{"compound": "CoRhTe₄", "space_group": "P2/m", "method": "r²SCAN+rVV10", "lightness (L*)": 79, "CIE a*": -2, "CIELAB b* (+ yellow, − blue)": 0.00, "CIELAB chroma C*": 2}
{"compound": "Y8NTe3S3", "space_group": "R-3m", "method": "r²SCAN+rVV10", "lightness (L*)": 71, "CIE a*": 1, "CIELAB b* (+ yellow, − blue)": 13, "CIELAB chroma C*": 13}
{"compound": "Nb₆CrRu₅", "space_group": "Cmmm", "method": "r²SCAN", "lightness (L*)": 82, "CIE a*": -2, "CIELAB b* (+ yellow, − blue)": 1, "CIELAB chroma C*": 3}
{"compound": "Y₂MgTe₃", "space_group": "R3̄c", "method": "r²SCAN+rVV10", "lightness (L*)": 49, "CIE a*": 19, "CIELAB b* (+ yellow, − blue)": -11, "CIELAB chroma C*": 22}
{"compound": "Ca₂LaPt₂", "space_group": "P2₁/m", "method": "r²SCAN", "lightness (L*)": 72, "CIE a*": 4, "CIELAB b* (+ yellow, − blue)": 9, "CIELAB chroma C*": 10}
{"compound": "MnCoGa2", "space_group": "I4/mmm", "method": "r²SCAN", "lightness (L*)": 79, "CIE a*": -2, "CIELAB b* (+ yellow, − blue)": 3, "CIELAB chroma C*": 3}
{"compound": "SrMgPdSn2", "space_group": "I-4m2", "method": "r²SCAN", "lightness (L*)": 73, "CIE a*": -2, "CIELAB b* (+ yellow, − blue)": -4, "CIELAB chroma C*": 4}
{"compound": "lanthanum dialuminide", "space_group": "P6/mmm", "method": "r²SCAN", "lightness (L*)": 74, "CIE a*": 0.00, "CIELAB b* (+ yellow, − blue)": -4, "CIELAB chroma C*": 4}
{"compound": "face-centered cubic protactinium", "method": "r²SCAN", "lightness (L*)": 87, "CIE a*": 0.00, "CIELAB b* (+ yellow, − blue)": 0.00, "CIELAB chroma C*": 0.00}
{"compound": "La₂Pt₄CuAs₃", "space_group": "P4̄m2", "method": "r²SCAN", "lightness (L*)": 73, "CIE a*": 2, "CIELAB b* (+ yellow, − blue)": 0.00, "CIELAB chroma C*": 2}
{"compound": "K₂Zn₂BiAs", "space_group": "P6̄m2", "method": "r²SCAN+rVV10", "lightness (L*)": 66, "CIE a*": -4, "CIELAB b* (+ yellow, − blue)": -2, "CIELAB chroma C*": 4}
{"compound": "LaZnAl", "space_group": "Pnma", "method": "r²SCAN", "lightness (L*)": 81, "CIE a*": 1, "CIELAB b* (+ yellow, − blue)": -3, "CIELAB chroma C*": 3}